{"formula": "PbHg4Zn4Sn3O16", "sg": "#3", "xc": "HSE06", "calculated least direct gap [eV]": 1.53, "calculated band gap with spin-orbit coupling [eV]": 1.47}